Within r2SCAN+U+rVV10, MnCdRbCl₅ in C2/c, No. 15 is found to have an enthalpy of formation of -1.7 eV/atom.
TiLi₄Te₃O₁₂ in P2, No. 3 was studied in r2SCAN, where its electron effective mass m_e* at 8° to [101] equals 3.3 m₀ and its electron effective mass m_e* at 9° to [101̄] equals 7.1 m₀.
ordered Rb₁.₅K₀.₅SeO₃ in P3̄m1, No. 164 was studied in r2SCAN, where its electron band mass equals 1.80 m₀.
Within HSE06, SrLa2TiN4 in Cmcm is found to have a theoretical VBM–CBM gap of 2.0 eV.
Within r2SCAN, Zn₁₇MgY in R3m, No. 160 is found to have a shear modulus of elasticity of 46.2 GPa, a Young's modulus of 118 GPa, a Poisson's ratio (μ) of 0.27, a density ρ of 6.97 g/cc, a bulk modulus of 86.5 GPa and an A_U of 0.02.
Mg₄P₆N₁₂Te in I4̄3m, No. 217 was studied in r2SCAN shifted to the HSE06 gap, where its energy at which direct absorption first reaches 10 per micrometre equals 6.57 eV, its α_direct at λ = 589 nm equals 0.00 per μm and its theoretical maximum power conversion efficiency of a 0.5 μm thick solar cell from direct absorption equals 0.0 %.
Ni2Rh9Ir in P4/mmm was studied in r2SCAN, where its mean net atomic charge of Ni from Bader analysis equals 0.26 e, its mean net atomic charge of Rh from Bader analysis equals -0.04 e and its mean net atomic charge of Ir from Bader analysis equals -0.12 e.
Within HSE06, Ti₂Mn₃LiO₁₀ in P1, No. 1 is found to have a theoretical direct gap E_g^dir of 3.49 eV.
Within r2SCAN, Nb₆ZrK₂Cl₁₈ in R3̄, No. 148 is found to have a distance to the convex hull of 31 meV/atom, a cohesive energy of 4.27 eV/atom and a density ρ of 3.56 g/cc.
Within r2SCAN, AlZn₂Rh₄Zr in P4/mmm, No. 123 is found to have a V/N of 14 Å³/atom.
AlAgSc in P6₃/mmc, No. 194 was studied in r2SCAN, where its scandium 3d density of states at the Fermi energy per eV per scandium atom equals 1.13, its silver 4d density of states at the Fermi energy per eV per silver atom equals 0.10 and its aluminum 3p density of states at the Fermi energy per eV per aluminum atom equals 0.40.
Within r2SCAN+rVV10, CsNd2Ag3Te5 in Cmcm is found to have a Pugh's ratio B/G of 1.91, a P-wave velocity V_P of 3.08 km s⁻¹, a S-wave velocity V_S of 1.71 km s⁻¹, an average speed of sound of 1.91 km s⁻¹, a Θ_D of 179 K and a κ_L,min of 0.36 W/m·K.